First-principles data

## Ag2Cu (space group C2/m), In substituting for Ag (site 3 of 3), 1 in 24
SevenNet-l3i5 (machine-learned potential) results
substitution energy: -0.10 eV

## (11-20)-oriented KTlCl2 surface (space group No. 160), 6.5 Å thick film
DFT-PBEsol results
VBM depth below vacuum: 5.56 eV

## Sr2IrO3, (100) film, about 7 Å thick (on the ordered crystal's own axes), with Co for the outermost Ir
DFT-PBEsol results
remark: doubtful
E_vac − E_F: 2.64 eV

## (100)-oriented Y2IrNi surface (space group No. 11), 15.6 Å thick film
DFT (LDA) results
E_vac − E_F: 2.44 eV

## (001)-oriented Na4SnSe4 surface (space group No. 114), 14.5 Å thick film
rVV10 results
VBM depth below vacuum: 5.69 eV

## (11-20)-oriented In5Te2Se2S surface (space group No. 160), 8.3 Å thick film
DFT-HSE06 results
density of electronic states g(E) within roughly 0.2 eV on either side of the Fermi level: 0.203 states/eV per atom

## (101)-oriented MgSc3Ni2 surface (space group No. 123), 9.1 Å thick film
DFT-PBEsol results
E_vac − E_F: 3.71 eV

## (101)-oriented Ir8Pt surface (space group No. 139), 13.9 Å thick film
DFT-r2SCAN results
surface energy per unit area: 3.01 J/m²

## SrBe2N2 (space group I4/mcm), (100) surface, 11.2 Å film
r²SCAN+rVV10 results
EA: 2.79 eV

## KAsSe2 (space group No. 9), Cl_Se defect (site 2 of 4), substitution level 1/16
DFT-r2SCAN results
remark: doubtful
computed largest gap near E_F: 0.915 eV

## AgSnMnTe3 (space group No. 11)
DFT-PBEsol results
formation energy: -0.09 eV per atom

## Sc3Ru2NiSn3, thin film exposing the (10-10) face, thickness t ≈ 13 Å (ordered-cell indices), Ti substitution at the outermost Sc sites
HISS+SOC results
density of electronic states g(E) within roughly 0.2 eV on either side of the Fermi level: 0.471 states/eV per atom

## Y6PSe3S2 (space group C2/m)
PET-OMat-S (machine-learned potential) results
remark: without LO-TO splitting
highest Γ-point phonon frequency: 330 cm-1

## La2Pd3AuAs4 (space group No. 115), neutral Au_Pd defect (4-fold site), 30-atom supercell, referenced to the pure elements
DFT-HSE06 results
remark: doubtful: it includes the strain energy of another functional's geometry
defect formation enthalpy ΔH_f: 1.04 eV

## (10-11)-oriented Co2Cu2Al surface (space group No. 166), 8.8 Å thick film
DFT-r2SCAN results
remark: doubtful
surface energy per unit area: 1.17 J/m²

## Mg2SeTe (space group No. 166)
MACE-MPA-0 (machine-learned potential) results
elastic stiffness coefficient c44: 30.82 GPa
Poisson's ratio from the Hill-averaged bulk and shear moduli: 0.254
v_L (polycrystal): 4.566 km s⁻¹
transverse sound velocity v_t of the polycrystalline aggregate: 2.623 km s⁻¹
Debye temperature from elastic constants: 302.5 K

## Ba2Hg (space group No. 139), Ga_Hg defect, substitution level 1/9
DFT-r2SCAN results
substitution energy: 0.29 eV

## Ti4GeSi (space group P4/mcc), (101) surface, 5.8 Å film
DFT (LDA) results
remark: doubtful: it includes the strain energy of another functional's geometry
surface energy per unit area: 2.34 J/m²

## FrLiZnPo2 (space group I-4m2), (100) surface, 4.6 Å film
DFT-HSE06 results
computed smallest direct gap: 1.972 eV

## Cs4ZnAs2 (space group No. 166)
r²SCAN+D4 results
computed largest gap near E_F: 1.059 eV
computed HOMO-LUMO gap: 1.059 eV

## TiTcPtAl (space group No. 216)
SevenNet-l3i5 (machine-learned potential) results
formation energy: -0.83 eV per atom

## (11-20)-oriented RhPd2In6 surface (space group No. 164), 6.7 Å thick film
DFT-PBEsol results
remark: doubtful
density of electronic states g(E) within roughly 0.2 eV on either side of the Fermi level: 0.524 states/eV per atom

## FeCo2Ga (space group Fm-3m), Ge substituting for Ga, 1 in 8
DFT-PBEsol results
substitution energy: 0.02 eV

## SrIr2Ge2 (space group I4/mmm)
DFT-HSE06 results
remark: doubtful: it includes the strain energy of another functional's geometry
formation energy: -0.76 eV per atom